First-principles data

- Zn2Si2As3Sb (C2): r2SCAN unit-cell parameter a 12.49 Å, b lattice parameter 5.718 Å, length of lattice vector c 5.745 Å
- Zn6S4SeTe (Cm), Se_i^0 center, 36 atoms per supercell: DD-RSH-CAM calculated largest energy gap near the Fermi level 2.581 eV, calculated electronic gap between occupied and empty levels 2.581 eV
- Ta2N (P-31m), Li substituting for Ta, 1 in 18: WC near-Fermi-level density of states (DOS, window half-width ≈ 0.4 eV) 0.326 states/eV per atom
- InSbSSe2, V_Se^0 center (next to 3 Sb) in a sheet, 35 atoms per supercell: PBEsol (remark: doubtful) ionization potential 5.13 eV
- Pt6AuGa (P4/mmm), V_Ga^0 center, 32 atoms per supercell, pure elements as reference: r2SCAN energy of formation 2.35 eV
- ZrPdSi (Pnma), Y_Zr center, on 1 of 8 sublattice sites: PET-OMat-S (machine-learned potential) substitution energy E_sub 0.22 eV
- MgAl2Se4, In_Al center in a sheet, on 1 of 8 sublattice sites: PBEsol ionization potential 4.99 eV
- (100) Mg2Rh3In surface (Cmmm), 11.0 Å thick: HSEsol (remark: doubtful: it includes the strain energy of another functional's geometry) specific surface energy 1.88 J/m²